Crystal; Space group; Functional; Remark; Mixing enthalpy with respect to I4/mmm NbNi₃ and I4/mmm CuNi₃ [meV per atom]
CuNbNi₆; Cmmm; PBEsol+SOC; doubtful: it includes the strain energy of another functional's geometry; 40.78